We ran r2SCAN+rVV10 on Bi3Pd2Sr in #12 and found that its number of 4d electrons per palladium atom in filled states is 9.4, its occupied Pd 4d band center relative to the Fermi level is -3.01 eV, its number of 6s electrons per bismuth atom in filled states is 1.8, its occupied Bi 6s band center relative to the Fermi level is -11.05 eV, its number of 6p electrons per bismuth atom in filled states is 3.3 and its occupied Bi 6p band center relative to the Fermi level is -3.02 eV.
We ran r2SCAN+rVV10 on Tl2USe2S2 in Immm and found that its number of 6s electrons per thallium atom in filled states is 1.8, its barycentre of the filled part of the Tl 6s band referenced to the valence band edge Ev is -4.36 eV, its number of 6p electrons per thallium atom in filled states is 1.0, its number of 6d electrons per uranium atom in filled states is 2.9, its number of 5f electrons per uranium atom in filled states is 2.8 and its barycentre of the filled part of the U 5f band referenced to the valence band edge Ev is -1.59 eV.
When Br6GeKSc in #163 is calculated with r2SCAN+rVV10, the number of 4p electrons per bromine atom in filled states is 5.4 and the barycentre of the filled part of the Br 4p band referenced to the valence band edge Ev is -2.05 eV.
When CePaO4 in I41/amd is calculated with r2SCAN, the number of 5d electrons per cerium atom in filled states is 1.2, the occupied Ce 5d band center relative to the Fermi level is -5.80 eV, the number of 4f electrons per cerium atom in filled states is 1.1, the occupied Ce 4f band center relative to the Fermi level is -1.13 eV, the number of 6d electrons per protactinium atom in filled states is 1.5 and the occupied Pa 6d band center relative to the Fermi level is -6.35 eV.
When Ba2Bi6Pt in #164 is calculated with r2SCAN+rVV10, the number of 5p electrons per barium atom in filled states is 6.0, the occupied Ba 5p band center relative to the Fermi level is -14.15 eV, the number of 5d electrons per platinum atom in filled states is 9.0, the occupied Pt 5d band center relative to the Fermi level is -3.58 eV, the number of 6s electrons per bismuth atom in filled states is 1.9 and the occupied Bi 6s band center relative to the Fermi level is -10.96 eV.
We ran r2SCAN+rVV10 on C6H9F6NdO9 in P-1 and found that its number of 2p electrons per oxygen atom in filled states is 4.8, its barycentre of the filled part of the O 2p band referenced to the valence band edge Ev is -2.96 eV, its number of 2p electrons per fluorine atom in filled states is 5.2 and its barycentre of the filled part of the F 2p band referenced to the valence band edge Ev is -4.60 eV.
When CuO4P in #14 is calculated with r2SCAN, the number of 3d electrons per copper atom in filled states is 9.0, the barycentre of the filled part of the Cu 3d band referenced to the valence band edge Ev is -2.75 eV, the number of 3p electrons per phosphorus atom in filled states is 1.0, the barycentre of the filled part of the P 3p band referenced to the valence band edge Ev is -5.40 eV, the number of 2p electrons per oxygen atom in filled states is 5.0 and the barycentre of the filled part of the O 2p band referenced to the valence band edge Ev is -3.27 eV.
We ran r2SCAN on AlLa4Zn in #12 and found that its number of 5d electrons per lanthanum atom in filled states is 2.4, its occupied La 5d band center relative to the Fermi level is -1.31 eV, its number of 4f electrons per lanthanum atom in filled states is 0.1, its occupied La 4f band center relative to the Fermi level is -0.81 eV, its number of 3d electrons per zinc atom in filled states is 9.9 and its occupied Zn 3d band center relative to the Fermi level is -7.21 eV.
When Ca10F2O24S3Si3 in #174 is calculated with r2SCAN, the number of 3p electrons per silicon atom in filled states is 0.9, the barycentre of the filled part of the Si 3p band referenced to the valence band edge Ev is -3.38 eV, the number of 3p electrons per sulfur atom in filled states is 1.2, the barycentre of the filled part of the S 3p band referenced to the valence band edge Ev is -7.85 eV, the number of 2p electrons per oxygen atom in filled states is 5.1 and the barycentre of the filled part of the O 2p band referenced to the valence band edge Ev is -3.06 eV.
We ran r2SCAN on La3YGa4 in P4/mmm and found that its number of 5d electrons per lanthanum atom in filled states is 2.2, its occupied La 5d band center relative to the Fermi level is -1.91 eV, its number of 4f electrons per lanthanum atom in filled states is 0.2, its occupied La 4f band center relative to the Fermi level is -1.02 eV, its number of 4d electrons per yttrium atom in filled states is 2.1 and its occupied Y 4d band center relative to the Fermi level is -2.19 eV.
When Cu2La2Rh5Sb in #127 is calculated with r2SCAN, the number of 5d electrons per lanthanum atom in filled states is 2.3, the occupied La 5d band center relative to the Fermi level is -2.80 eV, the number of 4f electrons per lanthanum atom in filled states is 0.3, the occupied La 4f band center relative to the Fermi level is -1.78 eV, the number of 4d electrons per rhodium atom in filled states is 8.4 and the occupied Rh 4d band center relative to the Fermi level is -2.01 eV.
We ran r2SCAN on Hf2MgSc in #99 and found that its number of 3d electrons per scandium atom in filled states is 1.9, its occupied Sc 3d band center relative to the Fermi level is -1.00 eV, its number of 5d electrons per hafnium atom in filled states is 3.2 and its occupied Hf 5d band center relative to the Fermi level is -1.59 eV.
When C16H12O11U in #2 is calculated with r2SCAN+rVV10, the number of 2p electrons per carbon atom in filled states is 2.6, the barycentre of the filled part of the C 2p band referenced to the valence band edge Ev is -4.43 eV, the number of 2p electrons per oxygen atom in filled states is 4.6 and the barycentre of the filled part of the O 2p band referenced to the valence band edge Ev is -3.34 eV.
We ran r2SCAN on Sc6ZrIn5 in Immm and found that its number of 3d electrons per scandium atom in filled states is 1.8, its occupied Sc 3d band center relative to the Fermi level is -1.37 eV, its number of 4d electrons per zirconium atom in filled states is 3.2, its occupied Zr 4d band center relative to the Fermi level is -1.18 eV, its number of 5s electrons per indium atom in filled states is 1.2 and its occupied In 5s band center relative to the Fermi level is -5.89 eV.
We ran r2SCAN on Pd2Y6Zn in #71 and found that its number of 4d electrons per yttrium atom in filled states is 2.1, its occupied Y 4d band center relative to the Fermi level is -1.44 eV, its number of 4d electrons per palladium atom in filled states is 9.3, its occupied Pd 4d band center relative to the Fermi level is -3.72 eV, its number of 3d electrons per zinc atom in filled states is 9.9 and its occupied Zn 3d band center relative to the Fermi level is -6.90 eV.
When rocksalt NTm is calculated with r2SCAN, the number of 5d electrons per thulium atom in filled states is 1.4, the barycentre of the filled part of the Tm 5d band referenced to the valence band edge Ev is -2.23 eV, the number of 2p electrons per nitrogen atom in filled states is 4.2 and the barycentre of the filled part of the N 2p band referenced to the valence band edge Ev is -2.01 eV.
When KNO2 in #8 is calculated with r2SCAN, the number of 3p electrons per potassium atom in filled states is 6.0, the barycentre of the filled part of the K 3p band referenced to the valence band edge Ev is -12.15 eV, the number of 2p electrons per nitrogen atom in filled states is 2.5, the barycentre of the filled part of the N 2p band referenced to the valence band edge Ev is -5.98 eV, the number of 2p electrons per oxygen atom in filled states is 4.5 and the barycentre of the filled part of the O 2p band referenced to the valence band edge Ev is -3.68 eV.
When Rb2Mg2InCl7 in I4/mmm is calculated with r2SCAN+rVV10, the number of 4p electrons per rubidium atom in filled states is 6.0, the barycentre of the filled part of the Rb 4p band referenced to the valence band edge Ev is -9.32 eV, the number of 5s electrons per indium atom in filled states is 2.0, the barycentre of the filled part of the In 5s band referenced to the valence band edge Ev is -1.49 eV, the number of 5p electrons per indium atom in filled states is 0.7 and the number of 3p electrons per chlorine atom in filled states is 5.7.
When Pd4Sn6Y in #121 is calculated with r2SCAN, the number of 5p electrons per tin atom in filled states is 2.6 and the occupied Sn 5p band center relative to the Fermi level is -3.30 eV.
When AlBa2O6Pa in #225 is calculated with r2SCAN, the number of 5p electrons per barium atom in filled states is 5.9, the barycentre of the filled part of the Ba 5p band referenced to the valence band edge Ev is -10.63 eV, the number of 3p electrons per aluminum atom in filled states is 0.7, the barycentre of the filled part of the Al 3p band referenced to the valence band edge Ev is -3.18 eV, the number of 6d electrons per protactinium atom in filled states is 1.9 and the barycentre of the filled part of the Pa 6d band referenced to the valence band edge Ev is -2.81 eV.
When Br2H6N2Ni in #12 is calculated with r2SCAN+U+rVV10, the number of 3d electrons per nickel atom in filled states is 8.3, the barycentre of the filled part of the Ni 3d band referenced to the valence band edge Ev is -3.00 eV, the number of 2p electrons per nitrogen atom in filled states is 4.3, the barycentre of the filled part of the N 2p band referenced to the valence band edge Ev is -5.70 eV, the number of 1s electrons per hydrogen atom in filled states is 0.5 and the barycentre of the filled part of the H 1s band referenced to the valence band edge Ev is -6.85 eV.
We ran r2SCAN on InPt3Si4Sr2 in #115 and found that its number of 3p electrons per silicon atom in filled states is 3.0 and its occupied Si 3p band center relative to the Fermi level is -3.49 eV.
When Ni2FeSbO6 in R3 is calculated with r2SCAN+U, the number of 3d electrons per nickel atom in filled states is 8.2, the barycentre of the filled part of the Ni 3d band referenced to the valence band edge Ev is -2.48 eV, the number of 3d electrons per iron atom in filled states is 5.6, the barycentre of the filled part of the Fe 3d band referenced to the valence band edge Ev is -5.96 eV, the number of 5s electrons per antimony atom in filled states is 0.7 and the barycentre of the filled part of the Sb 5s band referenced to the valence band edge Ev is -8.45 eV.
When CuMn4GaSe8 in F-43m is calculated with r2SCAN, the number of 3d electrons per copper atom in filled states is 9.6, the occupied Cu 3d band center relative to the Fermi level is -2.52 eV, the number of 3d electrons per manganese atom in filled states is 5.3, the occupied Mn 3d band center relative to the Fermi level is -3.56 eV, the number of 4s electrons per gallium atom in filled states is 1.1 and the occupied Ga 4s band center relative to the Fermi level is -8.05 eV.
When NaCeSn in P63/mmc is calculated with r2SCAN, the number of 5d electrons per cerium atom in filled states is 2.2, the occupied Ce 5d band center relative to the Fermi level is -1.69 eV, the number of 4f electrons per cerium atom in filled states is 1.1, the occupied Ce 4f band center relative to the Fermi level is -0.57 eV, the number of 5s electrons per tin atom in filled states is 1.4 and the occupied Sn 5s band center relative to the Fermi level is -6.85 eV.
We ran r2SCAN+rVV10 on La3Rb3S8U in #166 and found that its number of 5f electrons per uranium atom in filled states is 2.8, its barycentre of the filled part of the U 5f band referenced to the valence band edge Ev is -0.94 eV, its number of 3p electrons per sulfur atom in filled states is 4.8 and its barycentre of the filled part of the S 3p band referenced to the valence band edge Ev is -2.67 eV.
We ran r2SCAN+U on LaMnGaO5 in Pbam and found that its number of 4s electrons per gallium atom in filled states is 0.5, its barycentre of the filled part of the Ga 4s band referenced to the valence band edge Ev is -5.47 eV, its number of 4p electrons per gallium atom in filled states is 0.7, its barycentre of the filled part of the Ga 4p band referenced to the valence band edge Ev is -3.32 eV, its number of 2p electrons per oxygen atom in filled states is 4.9 and its barycentre of the filled part of the O 2p band referenced to the valence band edge Ev is -2.25 eV.
We ran r2SCAN+rVV10 on AgAuSbTe3 in #11 and found that its number of 5p electrons per antimony atom in filled states is 2.9, its number of 5s electrons per tellurium atom in filled states is 1.9, its occupied Te 5s band center relative to the Fermi level is -11.37 eV, its number of 5p electrons per tellurium atom in filled states is 4.3 and its occupied Te 5p band center relative to the Fermi level is -2.92 eV.
We ran r2SCAN on CoS in #83 and found that its number of 3d electrons per cobalt atom in filled states is 7.5, its barycentre of the filled part of the Co 3d band referenced to the valence band edge Ev is -2.53 eV, its number of 3p electrons per sulfur atom in filled states is 4.8 and its barycentre of the filled part of the S 3p band referenced to the valence band edge Ev is -3.96 eV.
When N4PTbZn2 in #121 is calculated with r2SCAN, the number of 2p electrons per nitrogen atom in filled states is 4.5 and the barycentre of the filled part of the N 2p band referenced to the valence band edge Ev is -3.54 eV.
When La2Ir9B6 in P6/mmm is calculated with r2SCAN, the number of 2p electrons per boron atom in filled states is 2.5 and the occupied B 2p band center relative to the Fermi level is -5.05 eV.
When Ga2RhV in #123 is calculated with r2SCAN, the number of 3d electrons per vanadium atom in filled states is 4.0, the occupied V 3d band center relative to the Fermi level is -1.64 eV, the number of 4d electrons per rhodium atom in filled states is 8.4, the occupied Rh 4d band center relative to the Fermi level is -3.04 eV, the number of 4s electrons per gallium atom in filled states is 1.1 and the occupied Ga 4s band center relative to the Fermi level is -7.60 eV.